At the r2SCAN level, tetragonal Ca₅Pd₄In in P4/mmm, #123 shows a B0 of 54 GPa.
At the r2SCAN level, NaBrO3 in P213 shows a B0 of 33 GPa. When it is measured, the bulk modulus is 30.9 GPa (single crystal, 298 K, from single-crystal elastic constants).
At the r2SCAN+U level, trigonal NiMnAsO₆ in P3̄1c, #163 shows a B0 of 172 GPa.
At the r2SCAN level, orthorhombic Sc₆NiIr₅ in Cmmm, #65 shows a B0 of 167 GPa.
According to r2SCAN, tetragonal HoMn₂Si₂ in I4/mmm, #139 has a B0 of 132 GPa.
According to r2SCAN, tetragonal CaCu₂SiSe₄ in I4̄2m, #121 has a B0 of 55 GPa.
According to r2SCAN, hexagonal TiNbSnC in P6₃mc, #186 has a B0 of 160 GPa.
At the r2SCAN level, rhombohedral BaSr₃In₃ in R3̄m, #166 shows a B0 of 24 GPa.
At the r2SCAN+rVV10 level, orthorhombic ScTe₃ in Cmcm, #63 shows a B0 of 48 GPa.
According to r2SCAN, monoclinic Ni₅Si in C2/m, #12 has a B0 of 229 GPa.
According to r2SCAN, monoclinic Zr₃Fe₄As₄ in Pm, #6 has a B0 of 118 GPa.
At the r2SCAN+rVV10 level, C6H3N2SBr in P-1 shows a B0 of 12 GPa.
At the r2SCAN+rVV10 level, monoclinic Y₆Te₃SeS₂ in C2/m, #12 shows a B0 of 79 GPa.
According to r2SCAN, Zr2FeAl3 in P63/mmc has a B0 of 121 GPa.
According to r2SCAN, tetragonal MnAu₅Al in P4/mmm, #123 has a B0 of 129 GPa.
According to r2SCAN+U, triclinic Cu₅Mn₂O₁₀ in P1̄, #2 has a B0 of 68 GPa.